Within r²SCAN, the Ho-Ni-Au compound HoNi₄Au (No. 216) is found to have an absolute local spin moment on Ni with SOC included and 4f moments omitted of 0.36 μ_B and a total spin moment without the 4f contribution (with SOC) of 1.19 μB per formula unit. Ho6CoBi2 (P-62m) was studied in r2SCAN+rVV10, where its absolute local spin moment on Co with SOC included and 4f moments omitted equals 1.11 μ_B and its total spin moment without the 4f contribution (with SOC) equals 3.21 μB per formula unit. Within r2SCAN+rVV10, Tl₃Nd₃NpS₈ (thallium neodymium neptunium sulfide) (No. 166) is found to have an absolute local spin moment on Np with SOC included and 4f moments omitted of 2.81 μ_B. Within r²SCAN, Sm2Cu(SO4)2(TeO3)2 (P-1) is found to have an absolute local spin moment on Cu with SOC included and 4f moments omitted of 0.68 μ_B. Within r2SCAN+rVV10, Cs₂DyPu₂S₆ (cesium dysprosium plutonium sulfide) (No. 12) is found to have an absolute local spin moment on Pu with SOC included and 4f moments omitted of 4.21 μ_B and a total spin moment without the 4f contribution (with SOC) of 8.70 μB per formula unit. Within r²SCAN, PuNdN₂I (No. 11) is found to have an absolute local spin moment on Pu with SOC included and 4f moments omitted of 3.31 μ_B. DyUSe₄ (dysprosium uranium selenide) (No. 12) was studied in r2SCAN+rVV10, where its absolute local spin moment on U with SOC included and 4f moments omitted equals 1.28 μ_B. Within r²SCAN, TmFe6Sn6 (P6/mmm) is found to have an absolute local spin moment on Fe with SOC included and 4f moments omitted of 2.72 μ_B. Na₃Dy₃PaS₈ (sodium dysprosium protactinium sulfide) (No. 166) was studied in r²SCAN, where its absolute local spin moment on Pa with SOC included and 4f moments omitted equals 0.87 μ_B and its total spin moment without the 4f contribution (with SOC) equals 0.95 μB per formula unit. Rb₂SmPuTe₄ (rubidium samarium plutonium telluride) (No. 10) was studied in r2SCAN+rVV10, where its absolute local spin moment on Pu with SOC included and 4f moments omitted equals 4.80 μ_B. Tm₆ReO₁₂ (thulium rhenium oxide) (No. 148) was studied in r²SCAN, where its absolute local spin moment on Re with SOC included and 4f moments omitted equals 0.39 μ_B and its total spin moment without the 4f contribution (with SOC) equals 0.80 μB per formula unit. Within r2SCAN+U, PrUO4 (R-3m) is found to have an absolute local spin moment on U with SOC included and 4f moments omitted of 0.85 μ_B. Within r²SCAN, Nd₃OsO₇ (neodymium osmium oxide) (No. 63) is found to have an absolute local spin moment on Os with SOC included and 4f moments omitted of 1.29 μ_B.